DFT results

1. oxygen interstitial (O_i) in amorphous InGaZnO4, avg. over sites: HISS (remark: a learned potential made the glass; not checked against measurements, and a related check on crystals missed) E_CBM - E(-2/0) 1.44 eV, E(-2/0) - E_VBM 1.95 eV